β-Si3N4, Tc_Si, charge +2, spin 1/2, about Cs symmetry, nucleus: N with 2 Si at 1.79 Å and 1 Tc at 1.85 Å, 1.85 Å from the atom with the most spin / hybrid DFT (HSE06) / Np↑ − Np↓ in the atom's PAW sphere: 0.133 electrons
dissociation of adsorbed H2O into adsorbed OH and H on Ru(10-15) with 1.8 preadsorbed Cp ligands per nm², surface cell area 1.69 nm² / r²SCAN+rVV10//rev-vdW-DF2 (remark: the same calculation in rev-vdW-DF2 missed its lab check on clean surfaces' barriers) / activation barrier relative to the adsorbed reactant: 0.69 eV / reverse activation energy relative to the separately adsorbed products: 1.87 eV
ZrSiO4 (space group I4_1/amd), nearest-neighbor Al_Si–H_i pair, energetically preferred configuration in each charge state / DD-r²SCAN (remark: the pair may not be bound; not checked against measurements) / defect relaxation volume in charge state -2 at EF = E_VBM: 8.7 Å^3 / charge-state -2 relaxation volume, Fermi level pinned to the conduction band edge: 0.1 Å^3 / gradient of formation energy against tensile biaxial strain, (001) plane, charge -2, p-type limit (EF at VBM): -19 meV/% / rate of change of the formation energy with uniaxial-stress tensile strain along [100], q = -2, Fermi energy at the valence band edge, lowest value over orientations: -22 meV/% / max ∂E_form/∂ε for [100] uniaxial stress, tension positive, maximum taken over orientations, charge state q = -2, εF = VBM: 4 meV/%
GaN, nearest-neighbor As_N–V_N pair, total spin moment of 1 μB in the +2 charge state and 0 μB in the +1 charge state / hybrid DFT (HSE06) (remark: one charge is never the lowest (negative U); such energies were too low in their lab check) / vertical PL energy, conduction band electron captured by the defect at q = +2: 1.98 eV / E_abs for hole photoemission to the valence band from q = +2 (vertical): 1.23 eV
amorphous In-Ga oxide (In:Ga = 3:1), In atom (bonded to 5 O; 3.93 Å from the defect) at an O vacancy with one H 3.6 Å away (charge -1; as H on metal; the missing O was bonded to 3 In and 1 Ga; the metals nearest to the vacant site are Ga at 1.3 Å, In at 1.7 Å, In at 2.6 Å, In at 2.6 Å and In at 3.7 Å) / LAK on r²SCAN geometries (remark: such values missed their lab check, which had only other elements; a learned potential made the glass; metals trap two of the electrons, and in HSE06 such forms are almost never as stable as charge +1) / ¹¹⁵In NMR quadrupolar coupling parameter C_Q: -151 MHz
α-cristobalite SiO2(101) slab bearing 4.9 single silanols (≡Si-OH) per square nanometer of surface, band of the umbrella of CH3 bonded to C (mixed with the wag of CH2 bonded to C and N; 2 modes per cell) at the reacting site after the step O-H* + SiMe3(NEt2) → O-SiMe2(NEt2)* + CH4, cell area 1.6 nm² / DFT (PBEsol) (remark: not checked against measurements; the product may have lower forms) / surface-normal component of the infrared intensity per cell: 17 km/mol
GaAs(110), with one OH on each top Ga and one H on each top As, band of the torsion of OH bonded to Ga (the 2nd highest in wavenumber of 3 such; one mode per cell) at the reacting site after the step O-H* + MoO2Cl2 → O-MoO2Cl* + HCl, 1.4 nm² cell / DFT (PBEsol) (remark: not checked against measurements; the product may have lower forms) / surface-normal component of the infrared intensity per cell: 17 km/mol
ordered Hf0.5Zr0.5O2 (space group Pc), nearest-neighbor W_Hf–Y_Hf pair, polar orthorhombic phase, Hf and Zr in alternate (001) planes, charge -1, spin 1, about C1 symmetry, nucleus: O with 1 W at 2.04 Å, 1 Hf at 2.13 Å and 1 Zr at 2.15 Å, 2.04 Å from the atom with the most spin / r²SCAN on HSE06 geometries / eQV_zz/h at the ¹⁷O nucleus: 2.62 MHz / spin-up minus spin-down electron count in the atom's Voronoi cell: 0.080 electrons
amorphous Ga2O3, O atom (bonded to 3 Ga; 2.87 Å from the defect) at an O vacancy (charge +2; the missing O was bonded to 3 Ga; nearest metals Ga at 1.7 Å, Ga at 2.1 Å, Ga at 2.8 Å, Ga at 3.1 Å and Ga at 3.6 Å) / DFT (r2SCAN) (remark: not checked against measurements; a learned potential made the glass; includes a lasting rearrangement of the glass; without the cell's charged background, about 0.2 eV higher per unit of positive charge; with the core hole its sign may differ) / initial-state ΔBE(O 1s) vs. the O mean in the defect-free film: 0.63 eV / initial-state chemical shift of the O 1s XPS binding energy from the same atom's defect-free value: 0.45 eV
monoclinic HfO2 (space group P21/c), N on O's site next to Zr on Hf's site, charge 0, spin 1/2, on the O site with 3 Hf at a mean 2.08 Å, about C1 symmetry, nucleus: Hf with 6 O at 2.06 to 2.26 Å and 1 N at 2.11 Å, 2.11 Å from the atom with the most spin / DD-PBE0 on HSE06 geometries (remark: this charge is never the stable one) / spin-up minus spin-down electron count in the atom's Voronoi cell: 0.006 electrons
gas-phase reaction Ru(cymene) + C6H5OH → RuH(OC6H5)(cymene), second reactant: a molecular model of a phenolic hydroxyl; surface modeled: an oxidised carbon mask, or a resist; cymene: p-cymene / PW6B95-D3(BJ)//ωB97X-D3(BJ) (ωB97X-V for some structures) (remark: not checked against measurements; another of the model's groups binds in the highest saddle, which may lie too low) / H(TS) − H(separated reactants) at 298 K on the triplet (S = 1) surface: -2.7 kJ/mol
O-adsorbed Ta(110) (θ = 3.3 O/nm², initially adsorbate-free surface), reaction 1/2 O2(g) → O(surface), 0.92 nm² surface cell / r²SCAN+rVV10 (remark: this method missed its lab check) / average reaction energy from zero to this coverage: -5.44 eV / ΔEr averaged over the coverage interval starting at 1.1 nm⁻² and ending at this coverage: -5.48 eV
interstitial H in amorphous In-Ga-Sn-Zn oxide (In:Ga:Sn:Zn = 2:1:1:2), mean over samples / hybrid DFT (HSE06) (remark: a learned potential made the glass; the activation energy is too high, to judge by measurements on In-Ga-Zn oxides) / macroscopic migration barrier, highest saddle on the easiest long-range path minus deepest-site energy, q = +1: 1.39 eV
the aqueous cleavage of the Ge-Ge bond of GeH3-GeH3 (a cluster model of germanium) by water (helped by H3PO4), 3 further explicit waters, etchant at 1 mol/L, direct path with no adduct / LC-ωPBE-D3(BJ)/SMD//B3LYP-D4 (remark: this method missed its lab check; ωB97M-V's barriers for Ge and SiGe are far above those from measured etch rates) / activation free energy at 25 °C (largest rise from the reactants or any earlier minimum): 187.6 kJ/mol / log10 of the per-bond transition state theory rate in s⁻¹ at 25 °C in 1 M etchant: -20.1
ordered Ga0.125Al0.875N (space group Cm), Li_i, atomically ordered alloy / DD-RSH-CAM (remark: this charge state isn't settled) / d_min(Li–N), q = +1: 1.93 Å / d_min(Li–N), q = -1: 2.01 Å
an adatom of Al on free-standing monolayer SnS (puckered) / hybrid DFT (HSE06) (remark: a further charge may be stable) / favored charge state with the Fermi energy at the gap centre: 1 e / maximum stable charge state: 2 e / most negative stable charge state: -1 e